First-principles data

When C incorporated on the N sublattice (C_N) in wurtzite aluminum nitride (P63mc) (charge +1, spin 1, about C1 symmetry, nucleus: N with 4 Al at 1.87 to 1.91 Å, 3.09 Å from the atom with the most spin, mean of 3 alike) is calculated with HSE06, the ¹⁴N HFC principal value A_ii (lowest in magnitude) is 0.19 MHz, the intermediate-magnitude principal value of the ¹⁴N hyperfine tensor is 0.22 MHz, the largest-magnitude principal component of the nitrogen-14 hyperfine interaction is 5.90 MHz and the core-polarization correction to the ¹⁴N Fermi-contact hyperfine coupling is -1.77 MHz.

We ran collision-limit rate theory on r2SCAN-D4//ωB97X-D3(BJ) on the exchange reaction CuCl(g) + BH3(g) → CuH(g) + BH2Cl(g) (remark: not checked against measurements; no saddle was found, and the real rate may be far lower) and found that its upper bound on log10(k_∞/cm³ molecule⁻¹ s⁻¹) at 100 °C is -10.3, its upper bound on log10(k_∞/cm³ molecule⁻¹ s⁻¹) at 200 °C is -10.0, its upper bound on log10(k_∞/cm³ molecule⁻¹ s⁻¹) at 300 °C is -9.9 and its upper bound on log10(k_∞/cm³ molecule⁻¹ s⁻¹) at 400 °C is -9.7.

When an H atom (neighbours In at 1.79 Å (which has 5 O), Zn at 1.85 Å (4 O); nearest O at 2.42 and 2.48 Å) at interstitial H (charge -1; as H on metal; nearest metals In at 1.8 Å, Zn at 1.9 Å, Ga at 2.7 Å, In at 2.9 Å and In at 3.3 Å) in a-InGaZnO (In:Ga:Zn = 3:1:1) is calculated with LAK on r2SCAN geometries (remark: such values missed their lab check, which had only other elements; a learned potential made the glass; usually not the lowest form at this charge), the ²H NMR quadrupolar coupling parameter C_Q is 0.044 MHz and the electric field gradient asymmetry parameter is 0.70.

We ran r2SCAN+rVV10 on Si0.5Ge0.5(100)-(2×1), initially with one H on each dimer atom, in which 3.3 H per nm² have been swapped for Br (1.23 nm² slab cell) (remark: one random arrangement of the alloy) and found that its n_bb,broken per simulation cell is 0.0.

When monoclinic (P21/c) HfO2 with Al on 3.12% of the cation sites and Ta on 3.12% of the cation sites (stress-free, one quasi-random Hf30AlTaO64 cell) is calculated with PBEsol, the average low-frequency dielectric constant at constant strain is 18.6, the minimum principal static dielectric constant (clamped, constant strain) is 15.3, the intermediate principal static dielectric constant at constant strain is 19.3 and the highest principal static k value at fixed strain is 21.2.

When the reaction Ru(PhEt)(Et-chd) → Ru(PhEt)* + Et-chd* (Ru(PhEt)(Et-chd) = (1-ethyl-1,4-cyclohexadiene)(ethylbenzene)ruthenium) at a full inhibitor layer of butanethiol (bound by BuSH → C4H9S* + ½ H2; 5.7 per nm²), less one molecule per cell, on clean (0001) surface of ruthenium (in-plane cell area 1.57 nm²) is calculated with rev-vdW-DF2//r2SCAN+rVV10 (remark: not checked against measurements; from a constrained structure, not a true saddle), the E_TS relative to the separated reactants is 4.68 eV, the E_TS − E_IS, with the adsorbed state as initial state (IS) is 5.39 eV and the transition-state energy difference between the inhibited and uninhibited surfaces (inhibited − uninhibited, each at its best site) is 6.34 eV.

We ran rev-vdW-DF2 on Al(CH3)3(ads) → Al(CH3)2(ads) + CH3(ads) on θ-CuAl2(001) (Al-terminated, Cl precoverage 5.5 nm⁻²) (slab cell with a surface area of 1.46 nm²) (remark: this method missed its lab check on clean surfaces' barriers; the surface itself rearranges; the layer rearranges into a higher form than its reference, and a lower one may exist) and found that its activation energy (E_a) relative to the adsorbed reactant state is 0.54 eV and its apparent activation barrier, referenced to the gas-phase reactant is -0.33 eV.

When the reaction Ni(iPr-amd)2* → Ni(CH3CH(CH3)NC(CH2)NCH(CH3)CH3)(iPr-amd)* + H* on Ni/Si-terminated NiSi(111) (iPr-amd: N,N'-diisopropylacetamidinate) is calculated with r2SCAN+rVV10//rev-vdW-DF2 (remark: this method puts whole depositions too far uphill), the reaction energy at infinite separation of the adsorbed species is -1.45 eV.

When the HfCl4 + N2H4 → Hf(NH2NH)Cl3 + HCl TS (protolysis, gas phase) (reaction path with 2S+1 = 1) is calculated with ωB97X-D3(BJ), the imaginary frequency magnitude is 46 cm⁻¹ and the q_Hirshfeld (first reactant fragment) is -0.15 e.

When gaseous PO (name: phosphorus monoxide) is calculated with binary-encounter-Bethe (BEB) theory on Hartree-Fock orbitals with an ωB97M-V threshold (remark: not checked against measurements), the maximum total EI cross section is 4.50 Å² and the energy of the electron-impact ionisation cross-section maximum is 76 eV.

When α-PbO2-type TiO2 with 2 Sn for Ti in 8 formula units (one quasi-random cell, stress-free, space group Pc) is calculated with r2SCAN+rVV10 (remark: not checked against measurements; the α-PbO2-type cell's phonons weren't tested), the mean bond distance around Ti is 1.939 angstrom, the Ti effective coordination number is 5.4, the mean bond distance around Sn is 2.046 angstrom and the Sn effective coordination number is 5.9.

When an O atom (in C6H18HfMgN3O; bonded to Hf and Mg; accepting an H bond from O) of the adsorbed product of the step Mg-O-H* + Hf(NMe2)4 → Mg-O-Hf(NMe2)3* + HNMe2 (earlier: MgCp2 binds at O-H and loses Cp as CpH, then H2O replaces the grafted group's Cp with OH, releasing CpH) on α-cristobalite SiO2(101) surface with 4.9 single silanol groups per nm² (surface coverage 0.61 nm⁻²) is calculated with HSE06 ΔSCF on r2SCAN+rVV10 geometries (remark: its lab check passed, but had no case like this; the product may have lower forms), the O 1s core-electron binding energy (CEBE) from the adsorbate-free substrate's vacuum level on a scale anchored to one measured line is 535.32 eV and the O 1s binding energy shift relative to the substrate peak is -2.63 eV.